Calculated properties

reaction Si3H8* → SiH3SiH2* + SiH3* on Si-terminated tetragonal MoSi2(112) precovered with 12.1 O per nm², 1.24 nm² cell / r2SCAN+rVV10//rev-vdW-DF2 (remark: not checked against measurements; the surface itself rearranges; the layer has a lower arrangement that the search missed; may include a further rebuilding of the surface) / ΔE_rxn (species adsorbed separately) -0.09 eV
SiFN(CH3)2* ⟶ SiN(CH3)2* + F* at the Si-terminated (011) facet of PtSi (lattice constants b < a < c) / r2SCAN+rVV10//rev-vdW-DF2 (remark: not checked against measurements) / ΔE_rxn (species adsorbed separately) -0.20 eV
surface decomposition of TiI4* to TiI3* + I* on the Si termination of TiSi2(111) in the C54 phase / r2SCAN+rVV10//rev-vdW-DF2 (remark: this method puts whole depositions too far uphill) / ΔE_rxn (species adsorbed separately) -0.77 eV
the reaction W(CO)6* + O* → W(CO)5* + CO2* on W(110) / r2SCAN+rVV10//rev-vdW-DF2 (remark: this method puts whole depositions too far uphill) / ΔE_rxn (species adsorbed separately) -4.94 eV
bare ruthenium(0001), reaction [C2H3O2]* + RuCpEt(CO)2 → [C2H3O2]Ru(C5H5)Et(CO)* + CO (RuCpEt(CO)2 = dicarbonyl(cyclopentadienyl)(ethyl)ruthenium) at a full inhibitor layer of acetic acid (bound by AcOH → C2H3O2* + ½ H2; 7.6 per nm²), 1.57 nm² cell / r2SCAN+rVV10 (remark: not checked against measurements) / energy of the adsorbed products relative to the separated reactants 2.06 eV / energy of the separated products relative to the separated reactants 2.19 eV
bare copper(111), reaction C4H9S* + H2 → BuSH + H* at a full inhibitor layer of butanethiol (bound by BuSH → C4H9S* + ½ H2; 6.1 per nm²), 1.48 nm² cell / RPBE//r2SCAN+rVV10 (remark: r2SCAN+rVV10 missed its lab check on layers' densities and losses) / energy of the adsorbed products relative to the separated reactants 0.95 eV / energy of the separated products relative to the separated reactants -0.39 eV / energy of the separated products relative to the separated reactants, with surface annealing -0.58 eV / gaseous product desorption energy -1.34 eV
reaction MoO(PhEt)* → Mo(PhEt)* + O* on Mo(110), PhEt: ethylbenzene / rev-vdW-DF2 (remark: this method puts whole depositions too far uphill) / ΔE_rxn (species adsorbed separately) -0.15 eV
clean (100) surface of TiN, reaction MoOF4 → MoOF3* + F*, 1.16 nm² cell / r2SCAN+rVV10 (remark: not checked against measurements) / energy of the adsorbed products relative to the separated reactants -5.47 eV